Relaxed structures from a DFT study of interstitial H near the interface of Al2O3 on cation-terminated In0.5Ga0.5As(001)

They can include metastable forms and reference structures, such as a clean host or a free molecule. Learned potentials proposed many of the starting structures, and made any amorphous part.

A periodic cell (Al58As48Ga28H3In28O98, charge +1), relaxed in r2SCAN:
263
Lattice="11.849 0 0 0 11.7451 0 0.4268 0.5867 31.418" pbc="T T T"
In 6.539 5.624 0.017
In 0.467 0.087 0.064
Ga 9.111 3.132 0.119
O 7.886 10.545 0.109
Ga 2.675 3.3 0.249
In 11.428 6.618 0.303
In 6.164 0.038 0.453
Ga 2.939 9.156 0.856
Ga 8.994 9.256 0.861
As 4.4 4.733 1.507
As 7.667 1.797 1.656
As 10.277 4.705 1.674
As 1.691 1.654 1.824
As 1.572 7.463 1.831
As 7.552 7.453 1.752
As 10.564 10.764 1.889
As 4.447 10.622 2.003
In 0.074 3.21 3.131
In 5.943 3.26 3.075
Ga 9.043 0.359 3.231
Ga 3.127 6.076 3.192
Ga 8.902 6.064 3.257
In 6.022 8.959 3.289
In 0.11 9.11 3.326
Ga 3.027 0.343 3.393
As 1.714 4.631 4.636
As 7.66 10.537 4.627
As 4.482 1.794 4.716
As 10.33 1.835 4.717
As 7.537 4.62 4.696
As 4.357 7.587 4.731
As 10.319 7.568 4.678
As 1.711 10.547 4.796
In 6.059 0.244 6.133
In 0.12 6.124 6.12
Ga 8.983 9.072 6.134
In 11.912 0.309 6.167
Ga 3.063 3.215 6.16
Ga 8.943 3.224 6.187
In 5.998 6.133 6.173
Ga 3.052 9.078 6.229
As 7.612 1.726 7.647
As 1.692 1.757 7.63
As 4.405 4.673 7.645
As 10.345 4.684 7.616
As 1.675 7.598 7.645
As 7.605 7.628 7.616
As 10.328 10.546 7.615
As 4.443 10.557 7.638
Ga 3.057 0.28 9.082
Ga 8.981 0.26 9.099
In 6.013 3.209 9.104
In 11.93 3.211 9.103
Ga 3.048 6.138 9.095
Ga 8.988 6.163 9.067
In 6.015 9.08 9.115
In 11.916 9.081 9.091
As 7.626 4.706 10.546
As 1.668 10.562 10.541
As 4.409 1.745 10.565
As 10.347 1.724 10.577
As 1.666 4.709 10.564
As 4.423 7.58 10.571
As 10.342 7.596 10.573
As 7.62 10.543 10.577
In 6.05 0.312 12.023
Ga 3.033 3.235 11.987
Ga 8.992 3.24 12.002
Ga 3.011 9.053 11.96
Ga 8.969 9.051 12.024
In 11.941 0.261 12.068
In 6.054 6.154 12.069
In 11.942 6.157 12.081
As 4.397 10.517 13.357
As 1.658 1.831 13.481
As 7.629 1.825 13.487
As 4.415 4.663 13.477
As 10.359 4.656 13.541
As 1.669 7.665 13.547
As 10.318 10.496 13.498
As 7.663 7.599 13.576
Ga 3.07 0.281 14.741
Ga 8.992 0.307 14.877
Ga 3.055 6.133 14.909
In 6.003 9.158 14.882
In 5.967 3.208 14.998
In 11.93 3.233 15.092
Ga 9.03 6.083 15.06
In 11.811 9.009 15.065
As 1.604 10.725 16.219
As 4.487 1.492 16.327
As 7.476 10.778 16.311
As 4.51 7.57 16.352
As 10.357 1.609 16.487
As 7.65 4.554 16.516
As 1.772 4.728 16.475
As 10.402 7.444 16.692
Ga 2.926 9.066 17.366
Ga 8.784 9.124 17.489
Ga 3.056 2.932 17.617
In 6.425 6.46 17.761
In 0.406 0.533 18.009
Ga 8.881 2.857 17.995
In 6.092 0.438 18.247
O 1.552 8.029 18.157
In 0.54 6.197 18.313
O 7.399 8.171 18.382
O 1.596 2.175 18.588
O 7.848 1.538 18.93
O 4.33 3.364 18.93
H 9.645 3.729 19.028
O 2.894 10.043 19.068
O 8.776 10.171 19.144
O 3.334 6.048 19.507
Al 1.443 9.07 19.549
O 4.364 0.738 19.601
Al 7.228 9.319 19.721
O 5.758 10.282 19.678
O 0.712 4.682 19.821
Al 4.563 4.878 19.759
O 6.052 5.874 19.769
O 11.605 9.418 19.844
O 11.637 11.838 19.954
Al 1.14 3.005 20.078
Al 10.21 10.681 20.136
Al 4.089 10.825 20.141
O 11.686 6.951 20.525
Al 4.377 2.292 20.554
Al 8.009 1.54 20.74
O 6.278 2.277 20.908
O 11.46 2.571 20.86
Al 3.075 6.83 20.997
O 2.233 8.338 20.953
O 9.571 0.506 21.13
O 2.606 2.961 21.072
O 7.201 8.238 21.187
Al 0.426 5.537 21.334
Al 6.173 6.745 21.33
Al 11.14 8.431 21.287
O 4.748 4.086 21.36
O 9.671 9.46 21.399
O 8.575 3.146 21.524
Al 11.429 0.902 21.645
H 9.695 6.573 21.746
O 3.221 10.635 21.791
Al 6.724 3.753 21.923
O 7.344 12.01 21.93
Al 10.297 3.352 22.013
O 2.123 5.688 22.019
O 4.54 6.969 21.97
O 4.301 1.25 22.164
O 1.259 0.932 22.386
Al 3.099 4.103 22.415
O 10.922 4.978 22.355
O 6.924 5.517 22.366
O 9.818 7.251 22.433
Al 8.458 8.622 22.456
Al 2.188 9.267 22.479
Al 5.978 1.165 22.603
O 0.356 9.04 22.577
Al 8.974 11.614 22.809
Al 2.889 12.125 22.805
O 10.858 11.451 23.04
O 11.033 2.317 23.264
O 6.507 2.762 23.376
O 1.667 3.73 23.604
O 2.926 8.131 23.648
O 8.501 10.053 23.578
O 4.202 4.774 23.688
Al 1.071 2.056 23.803
Al 3.858 6.587 23.806
Al 11.831 10.253 23.837
Al 10.256 6.095 23.857
O 7.696 7.743 23.872
O 8.836 1.24 23.968
Al 7.187 6.044 24.093
O 1.819 10.361 24.064
O 8.867 5.095 24.213
O 6.159 0.51 24.371
O 2.806 1.274 24.362
O 11.932 6.359 24.42
Al 7.316 1.827 24.613
Al 1.296 5.085 24.728
O 5.372 6.898 24.666
Al 10.335 1.69 24.917
Al 8.014 9.125 24.998
Al 2.466 9.035 25.104
O 12.112 1.447 25.245
Al 5.027 4.564 25.244
O 11.061 9.504 25.227
O 6.767 4.795 25.286
O 2.721 5.943 25.273
O 9.763 7.242 25.33
O 6.304 9.613 25.355
Al 8.519 4.132 25.719
Al 11.571 7.728 25.704
O 10.26 3.368 25.784
Al 6.035 11.287 25.846
Al 3.671 1.449 25.897
Al 5.414 8.181 25.911
O 4.635 2.98 25.976
O 7.829 2.518 26.098
O 1.337 8.334 26.224
O 3.778 8.796 26.228
O 9.754 12.194 26.249
O 1.097 4.291 26.31
O 8.656 9.554 26.585
O 4.546 11.8 26.556
Al 10.338 10.46 26.673
Al 0.751 1.035 26.858
O 4.58 5.334 26.895
Al 2.673 5.101 27.05
Al 9.511 6.6 26.988
O 6.621 7.451 27.023
O 12.131 11.149 27.042
O 2.398 1.495 27.147
Al 11.466 3.655 27.088
O 11.267 6.586 27.09
O 8.782 5.028 27.248
O 6.955 12.032 27.187
Al 8.477 1.245 27.368
Al 2.652 8.096 27.607
Al 4.904 3.646 27.756
O 11.546 2.052 27.86
O 1.984 6.45 28.01
Al 7.671 8.763 27.992
Al 5.663 6.311 28.099
O 3.155 3.804 28.228
O 10.847 9.44 28.192
O 8.944 7.443 28.363
O 4.233 7.544 28.372
O 6.102 9.668 28.38
Al 5.43 12.093 28.373
O 4.951 2.077 28.484
O 8.847 2.635 28.54
O 6.326 4.594 28.46
Al 12.185 6.184 28.506
Al 12.234 10.408 28.618
Al 8.071 4.203 28.726
O 11.795 4.474 28.687
O 1.987 9.515 28.687
Al 3.108 1.949 28.781
O 9.239 12.013 28.802
Al 10.542 1.411 29.227
O 3.732 11.892 29.152
Al 10.026 8.443 29.437
Al 5.243 8.553 29.412
O 8.459 9.45 29.466
O 6.26 7.108 29.703
O 11.46 7.167 29.701
O 11.756 11.765 29.705
Al 3.049 10.459 29.766
Al 8.088 11.102 29.773
O 6.534 11.974 29.823
O 1.73 2.112 29.917
Al 0.649 3.513 30.04
O 8.362 4.743 30.431
O 10.899 2.666 30.572
O 4.216 9.363 30.564
H 4.13 3.226 30.69
O 1.507 4.643 31.06
O 10.462 8.807 31.162
O 2.155 10.757 31.245

A periodic cell (Al58As48Ga28H3In28O98, charge -1), relaxed in r2SCAN:
263
Lattice="11.849 0 0 0 11.7451 0 0.4268 0.5867 31.418" pbc="T T T"
In 0.459 0.116 0.047
In 6.541 5.614 0.022
Ga 9.116 3.129 0.103
O 7.883 10.595 0.119
Ga 2.667 3.297 0.241
In 11.451 6.604 0.27
In 6.149 0.07 0.45
Ga 8.986 9.277 0.832
Ga 2.922 9.183 0.862
As 4.399 4.731 1.524
As 7.669 1.81 1.667
As 10.28 4.711 1.665
As 7.555 7.465 1.743
As 1.69 1.658 1.829
As 1.569 7.471 1.833
As 10.56 10.776 1.883
As 4.448 10.633 2.011
In 0.073 3.219 3.129
In 5.945 3.269 3.089
Ga 9.042 0.363 3.233
Ga 3.13 6.084 3.194
Ga 8.907 6.076 3.247
In 6.026 8.962 3.286
In 0.1 9.116 3.319
Ga 3.028 0.348 3.399
As 1.717 4.635 4.641
As 7.662 10.537 4.635
As 4.485 1.795 4.727
As 10.336 1.835 4.723
As 7.548 4.63 4.701
As 4.363 7.591 4.739
As 10.322 7.57 4.683
As 1.71 10.544 4.799
In 6.062 0.242 6.146
In 0.123 6.124 6.129
Ga 8.986 9.071 6.145
In 11.917 0.307 6.179
Ga 3.066 3.217 6.17
Ga 8.95 3.226 6.195
In 6.005 6.136 6.186
Ga 3.054 9.079 6.239
As 1.701 1.754 7.642
As 10.354 4.681 7.628
As 7.613 7.626 7.632
As 10.337 10.539 7.627
As 4.448 10.552 7.65
As 7.62 1.724 7.654
As 4.414 4.668 7.656
As 1.679 7.595 7.655
Ga 3.067 0.276 9.104
Ga 8.989 0.254 9.115
In 6.021 3.201 9.125
In 11.937 3.205 9.124
Ga 3.055 6.133 9.111
Ga 8.998 6.157 9.088
In 6.019 9.076 9.138
In 11.919 9.068 9.116
As 4.425 1.735 10.588
As 10.358 1.71 10.59
As 1.676 4.702 10.578
As 7.64 4.694 10.561
As 4.432 7.567 10.584
As 10.35 7.58 10.601
As 1.681 10.549 10.552
As 7.629 10.539 10.59
Ga 3.046 3.231 12.015
Ga 9.003 3.225 12.03
Ga 3.023 9.041 11.988
In 11.95 0.239 12.088
In 6.068 0.301 12.064
In 6.066 6.141 12.091
In 11.953 6.136 12.12
Ga 8.968 9.04 12.055
As 4.422 10.491 13.379
As 1.674 1.807 13.484
As 7.651 1.814 13.52
As 4.436 4.656 13.5
As 10.321 10.486 13.512
As 10.376 4.622 13.571
As 7.652 7.594 13.598
As 1.68 7.654 13.566
Ga 3.092 12.008 14.757
Ga 9.014 0.293 14.935
Ga 3.097 6.15 14.947
In 5.983 3.195 15.042
In 5.997 9.14 14.966
In 11.933 3.161 15.131
Ga 9.024 6.064 15.071
In 11.804 8.99 15.09
As 1.63 10.689 16.201
As 4.527 1.442 16.345
As 7.514 10.745 16.346
As 1.823 4.665 16.434
As 4.483 7.585 16.445
As 7.661 4.554 16.544
As 10.425 1.518 16.556
As 10.379 7.425 16.688
Ga 2.861 9.076 17.515
Ga 3.11 2.89 17.635
Ga 8.803 9.097 17.619
In 6.45 6.473 17.82
Ga 8.916 2.808 18.001
In 0.55 0.39 18.113
In 0.52 6.14 18.179
O 1.51 7.972 18.166
In 6.105 0.364 18.326
O 7.31 8.242 18.398
O 1.64 2.145 18.583
O 7.867 1.515 18.924
O 4.381 3.349 18.934
H 9.677 3.719 18.998
O 2.725 10.063 19.112
O 8.71 10.245 19.16
O 3.434 6.041 19.512
O 4.321 0.721 19.603
O 0.749 4.683 19.73
Al 1.177 8.741 19.722
O 11.376 9.39 19.698
O 5.702 10.28 19.684
Al 4.635 4.853 19.783
O 6.124 5.848 19.808
Al 7.216 9.341 19.806
H 9.567 7.548 19.994
O 11.707 11.794 20.021
Al 1.178 3.008 20.055
Al 10.188 10.724 20.143
Al 3.988 10.796 20.141
O 12.087 7.134 20.417
Al 4.405 2.269 20.569
Al 8.056 1.512 20.747
O 11.502 2.563 20.805
O 6.312 2.221 20.887
O 2.437 8.373 20.937
Al 3.197 6.845 20.997
Al 10.697 8.239 21.017
O 9.618 0.581 21.109
O 2.634 2.986 21.065
Al 0.561 5.619 21.2
O 7.17 8.284 21.255
O 4.806 4.046 21.372
Al 6.259 6.742 21.375
O 8.603 3.155 21.482
O 9.528 9.737 21.505
Al 11.453 0.912 21.654
O 3.216 10.669 21.825
Al 10.34 3.368 21.908
Al 6.754 3.712 21.893
O 7.376 11.936 21.892
O 2.2 5.695 21.983
O 4.622 6.938 22.02
O 11.022 5.016 22.146
O 4.335 1.262 22.175
O 0.338 9.114 22.333
O 1.286 0.991 22.384
Al 3.121 4.108 22.429
O 6.996 5.455 22.352
Al 2.149 9.276 22.441
O 9.907 7.483 22.528
Al 8.486 8.617 22.535
Al 6.023 1.109 22.584
Al 9.02 11.451 22.76
Al 2.904 12.156 22.803
O 10.89 11.511 23.068
O 11.041 2.389 23.229
O 6.569 2.716 23.342
Al 10.344 6.082 23.451
O 1.647 3.781 23.602
O 2.874 8.107 23.629
O 4.194 4.777 23.697
O 8.533 9.995 23.741
Al 11.781 10.167 23.704
Al 1.08 2.1 23.79
Al 3.823 6.585 23.794
O 8.862 1.167 23.917
O 7.599 7.694 23.858
Al 7.399 5.975 24.015
O 1.75 10.313 24.053
O 9.044 5.169 24.211
O 6.192 0.477 24.36
O 2.83 1.307 24.36
O 11.793 6.376 24.441
Al 7.371 1.783 24.577
Al 1.216 5.12 24.735
Al 10.346 1.658 24.846
O 5.243 6.806 24.805
Al 8.169 8.934 25.128
Al 2.385 8.992 25.085
O 12.121 1.488 25.224
Al 5.083 4.742 25.244
O 6.862 4.822 25.237
O 11.035 9.531 25.188
O 2.658 5.943 25.276
O 6.351 9.549 25.426
O 9.472 7.556 25.576
Al 8.586 4.134 25.698
Al 11.415 7.769 25.702
O 10.261 3.34 25.778
Al 6.096 11.243 25.834
Al 3.731 1.5 25.873
Al 5.384 8.17 25.928
O 4.66 3.074 25.959
O 7.851 2.52 26.058
O 1.25 8.312 26.228
O 3.717 8.795 26.219
O 9.777 12.232 26.247
O 1.058 4.306 26.313
O 4.603 11.836 26.538
O 8.613 9.696 26.714
Al 10.315 10.493 26.654
Al 0.768 1.046 26.818
O 4.564 5.375 26.94
Al 2.647 5.112 27.021
O 12.118 11.17 27.04
O 2.421 1.499 27.114
Al 11.443 3.651 27.077
Al 9.396 6.64 27.07
O 11.159 6.559 27.052
O 6.588 7.486 27.107
O 6.972 12.048 27.199
Al 8.491 1.262 27.338
O 8.759 5.023 27.255
Al 2.607 8.108 27.589
Al 4.886 3.673 27.728
O 11.582 2.06 27.867
O 1.945 6.455 27.997
Al 7.654 8.832 28.046
Al 5.624 6.335 28.143
O 3.127 3.813 28.213
O 10.844 9.437 28.192
Al 5.437 12.117 28.341
Al 12.132 6.197 28.442
O 4.186 7.587 28.398
O 4.938 2.101 28.465
O 8.856 2.648 28.532
O 6.307 4.609 28.482
O 8.88 7.445 28.487
O 6.095 9.719 28.483
Al 12.22 10.42 28.602
Al 3.103 1.959 28.746
Al 8.049 4.2 28.715
O 11.766 4.486 28.683
O 1.967 9.534 28.695
O 9.247 12.034 28.802
O 3.733 11.905 29.142
Al 10.551 1.421 29.206
Al 5.206 8.57 29.442
Al 10.02 8.469 29.455
O 8.469 9.492 29.533
O 11.454 7.172 29.68
O 11.753 11.772 29.709
O 6.177 7.105 29.77
Al 3.033 10.482 29.762
Al 8.079 11.15 29.771
O 6.536 12.046 29.827
O 1.745 2.129 29.919
Al 0.654 3.529 30.01
O 8.348 4.73 30.436
O 10.908 2.669 30.57
O 4.184 9.386 30.592
H 4.149 3.252 30.698
O 1.498 4.642 31.071
O 10.485 8.811 31.179
O 2.151 10.792 31.253

A periodic cell (Al58As48Ga28H3In28O98, charge -1), relaxed in r2SCAN:
263
Lattice="11.849 0 0 0 11.7451 0 0.4268 0.5867 31.418" pbc="T T T"
In 0.452 0.131 0.045
In 6.537 5.627 0.021
Ga 9.106 3.143 0.098
O 7.878 10.607 0.112
Ga 2.66 3.318 0.235
In 11.442 6.609 0.265
In 6.139 0.076 0.442
Ga 8.977 9.286 0.831
Ga 2.91 9.194 0.857
As 4.388 4.746 1.512
As 7.654 1.822 1.654
As 10.265 4.721 1.659
As 7.541 7.478 1.74
As 1.678 1.676 1.818
As 1.555 7.482 1.823
As 10.549 10.787 1.877
As 4.434 10.646 2.003
In 0.054 3.226 3.126
In 5.929 3.277 3.081
Ga 9.025 0.372 3.223
Ga 3.113 6.093 3.186
Ga 8.891 6.086 3.243
In 6.007 8.972 3.284
In 0.083 9.124 3.314
Ga 3.009 0.359 3.391
As 1.699 4.644 4.629
As 7.642 10.549 4.625
As 4.466 1.805 4.716
As 10.314 1.843 4.714
As 7.528 4.638 4.691
As 4.343 7.599 4.73
As 10.305 7.578 4.675
As 1.691 10.555 4.789
In 6.037 0.25 6.14
In 0.104 6.129 6.121
Ga 8.964 9.079 6.134
In 11.891 0.312 6.172
Ga 3.044 3.224 6.161
Ga 8.926 3.231 6.188
In 5.982 6.142 6.179
Ga 3.031 9.086 6.231
As 7.594 1.731 7.645
As 1.674 1.762 7.627
As 4.389 4.674 7.645
As 10.331 4.687 7.614
As 1.657 7.601 7.645
As 7.588 7.638 7.616
As 10.311 10.542 7.616
As 4.422 10.56 7.64
Ga 3.031 0.28 9.093
Ga 8.954 0.25 9.107
In 5.996 3.21 9.119
In 11.906 3.206 9.114
Ga 3.031 6.138 9.104
Ga 8.975 6.168 9.07
In 5.993 9.084 9.13
In 11.894 9.072 9.109
As 7.619 4.712 10.539
As 1.648 10.553 10.546
As 4.395 1.736 10.566
As 10.325 1.706 10.57
As 1.642 4.708 10.564
As 4.407 7.573 10.573
As 10.318 7.589 10.59
As 7.6 10.536 10.591
Ga 3.012 3.228 11.988
Ga 8.967 3.223 12.001
Ga 2.998 9.045 11.98
In 6.022 0.297 12.055
In 11.919 6.145 12.108
In 6.068 6.172 12.08
Ga 8.938 9.031 12.07
In 11.886 11.961 12.083
As 1.633 1.787 13.442
As 4.42 4.668 13.439
As 4.402 10.473 13.383
As 7.608 1.824 13.485
As 10.339 4.617 13.543
As 10.235 10.512 13.539
As 7.616 7.614 13.635
As 1.63 7.676 13.556
Ga 3.041 11.987 14.722
Ga 3.104 6.174 14.873
In 5.932 3.187 14.99
In 6.061 9.277 15.043
Ga 8.841 12.021 14.994
In 11.904 3.146 15.078
Ga 8.967 6.016 15.063
In 11.739 9.026 15.09
As 1.578 10.695 16.214
As 4.5 1.412 16.287
As 1.918 4.572 16.308
As 4.458 7.631 16.375
As 10.372 1.554 16.518
As 7.589 4.525 16.531
As 7.679 10.605 16.543
As 10.45 7.287 16.637
Ga 2.808 9.048 17.483
Ga 3.126 2.836 17.607
In 6.343 6.453 17.762
Ga 8.889 2.827 17.995
In 0.615 6.009 17.975
In 0.454 0.456 18.07
O 1.491 7.891 18.174
In 6.118 12.076 18.198
O 7.356 8.102 18.42
Ga 9.268 8.251 18.55
O 1.619 2.166 18.56
O 7.878 1.503 18.92
O 4.368 3.334 18.922
H 9.628 3.765 18.988
O 2.669 10.007 19.106
O 8.752 10.03 19.244
O 3.433 6.041 19.505
O 4.338 0.698 19.566
O 5.615 10.189 19.636
O 0.731 4.734 19.697
Al 1.192 8.696 19.7
Al 7.122 9.307 19.711
Al 4.622 4.839 19.771
O 6.113 5.823 19.791
H 9.578 7.334 19.789
O 11.373 9.347 19.771
Al 1.172 3.046 20.022
O 11.688 11.775 20.007
Al 3.955 10.779 20.09
Al 10.173 10.715 20.158
Al 4.409 2.25 20.534
O 12.052 7.204 20.605
Al 8.043 1.511 20.73
O 11.502 2.569 20.779
O 6.309 2.225 20.88
O 2.618 2.993 21.044
Al 3.197 6.844 20.991
O 2.422 8.372 20.967
O 9.612 0.565 21.115
Al 0.548 5.632 21.194
O 7.208 8.274 21.209
Al 6.261 6.739 21.339
O 4.795 4.041 21.363
Al 10.978 8.44 21.381
O 8.599 3.151 21.473
Al 11.456 0.919 21.635
O 9.644 9.723 21.577
O 3.215 10.688 21.803
Al 10.334 3.366 21.889
Al 6.744 3.72 21.879
O 7.376 11.942 21.892
O 2.202 5.691 21.972
O 4.628 6.951 22.005
O 11.013 5.006 22.14
O 4.334 1.271 22.152
O 6.993 5.465 22.338
O 1.282 0.986 22.38
Al 3.125 4.108 22.411
O 9.904 7.47 22.486
Al 8.481 8.631 22.517
O 0.387 9.185 22.472
Al 2.214 9.305 22.462
Al 6.02 1.121 22.571
Al 2.911 0.43 22.792
Al 9.019 11.485 22.784
O 10.897 11.55 23.1
O 11.043 2.4 23.213
O 6.557 2.73 23.333
Al 10.337 6.073 23.441
O 1.645 3.794 23.59
O 2.912 8.136 23.642
O 4.197 4.782 23.687
O 8.519 10.014 23.727
Al 1.079 2.116 23.777
Al 3.838 6.591 23.784
O 7.613 7.71 23.841
Al 11.855 10.298 23.819
O 8.853 1.197 23.916
Al 7.367 5.995 24.01
O 1.827 10.37 24.097
O 9.027 5.194 24.208
O 2.835 1.341 24.341
O 6.185 0.491 24.351
O 11.791 6.398 24.417
Al 7.355 1.804 24.575
Al 1.219 5.139 24.715
Al 10.345 1.675 24.836
O 5.273 6.816 24.775
Al 2.424 9.009 25.104
Al 8.173 8.954 25.118
O 12.123 1.485 25.209
Al 5.083 4.73 25.233
O 6.857 4.824 25.228
O 11.048 9.574 25.214
O 2.662 5.963 25.256
O 6.354 9.559 25.412
O 9.487 7.587 25.56
Al 8.581 4.15 25.688
Al 11.424 7.795 25.694
O 10.262 3.357 25.759
Al 6.091 11.253 25.824
Al 3.728 1.509 25.863
Al 5.402 8.172 25.914
O 4.665 3.076 25.951
O 7.847 2.538 26.053
O 9.773 0.505 26.239
O 1.263 8.331 26.217
O 3.741 8.787 26.238
O 1.056 4.326 26.294
O 4.595 11.841 26.524
O 8.608 9.712 26.708
Al 10.303 10.518 26.678
Al 0.766 1.067 26.815
O 4.564 5.388 26.92
Al 2.647 5.127 27.007
O 11.165 6.579 27.037
O 12.119 11.193 27.045
O 2.42 1.516 27.102
Al 11.44 3.674 27.065
Al 9.401 6.66 27.052
O 6.591 7.49 27.096
O 8.764 5.042 27.242
O 6.966 12.063 27.185
Al 8.485 1.279 27.33
Al 2.616 8.114 27.601
Al 4.886 3.685 27.719
O 11.574 2.081 27.852
O 1.943 6.465 27.983
Al 7.65 8.841 28.042
Al 5.623 6.345 28.139
O 3.128 3.828 28.197
O 10.843 9.46 28.197
Al 5.434 12.128 28.334
Al 12.13 6.213 28.434
O 4.183 7.58 28.417
O 4.935 2.113 28.455
O 8.853 2.663 28.521
O 6.306 4.621 28.468
O 8.885 7.463 28.47
O 6.086 9.722 28.468
Al 12.223 10.438 28.605
Al 3.1 1.975 28.739
Al 8.05 4.218 28.706
O 11.762 4.503 28.669
O 1.97 9.545 28.69
O 9.245 12.046 28.788
O 3.73 11.919 29.13
Al 10.546 1.44 29.196
Al 5.208 8.578 29.443
Al 10.016 8.482 29.452
O 8.463 9.505 29.524
O 11.454 7.19 29.67
O 11.747 11.792 29.704
O 6.195 7.12 29.759
Al 3.036 10.496 29.758
Al 8.08 11.165 29.766
O 6.534 12.054 29.814
O 1.736 2.145 29.901
Al 0.647 3.545 30.002
O 8.345 4.746 30.425
O 10.901 2.687 30.557
O 4.186 9.401 30.588
H 4.131 3.263 30.684
O 1.491 4.662 31.055
O 10.473 8.817 31.176
O 2.144 10.805 31.241
